{"formula": "rhombohedral AlCa4Zn2", "sg": "R-3m, #166", "xc": "DFT (LDA)", "remark": "doubtful: it includes the strain energy of another functional's geometry", "E_f [eV per atom]": -0.2}
{"formula": "monoclinic CaGeIrPtSi", "sg": "P21/m, #11", "case": "2/2 SL", "xc": "SevenNet-0 (machine-learned potential)", "modulus of rigidity (Hill average) [GPa]": 23.91, "Young's modulus (Voigt–Reuss–Hill average) [GPa]": 67.38, "Voigt-Reuss-Hill Poisson ratio ν_VRH": 0.409, "speed of sound (longitudinal, polycrystalline) [km s⁻¹]": 3.996, "transverse elastic wave velocity in the polycrystal [km s⁻¹]": 1.569, "Debye temperature derived from elastic moduli [K]": 201.8}
{"formula": "hexagonal Ce2O3", "xc": "DFT-r2SCAN", "magnetization M [μB/atom]": 0.4}
{"formula": "orthorhombic TaTiW2", "sg": "Pmmm, #47", "case": "3/3 SL", "xc": "EAM (force field)", "volume [Å³ per atom]": 17}
{"formula": "SrCdSb2", "sg": "P4/nmm", "xc": "DFT-r2SCAN", "density ρ [g/cm3]": 6.152, "mean nearest-neighbor separation [Å]": 3.131, "a-axis lattice constant [Å]": 4.493, "c-axis lattice parameter [Å]": 11.86, "average distance d_avg from Sr to the 12 nearest atoms [Å]": 3.642}
{"formula": "MnFePtNi3", "sg": "Pmmm", "case": "2 + 2 superlattice", "xc": "PET-OMat-S (machine-learned potential)", "volume [Å³ per atom]": 12}
{"formula": "tetragonal Cu2HgSbSe4", "sg": "I-42m, #121", "xc": "DFT-r2SCAN", "remark": "doubtful: the average over energy may be far from the value at the Fermi level itself, and can even change the other way", "density of states N(E) averaged over approximately E_F ± 0.4 eV [states/eV per atom]": 0.319}
{"formula": "La2Pd4Sb2AsP", "sg": "P21/m", "case": "2 + 2 superlattice", "xc": "PET-OMat-S (machine-learned potential)", "B_0 [GPa]": 100}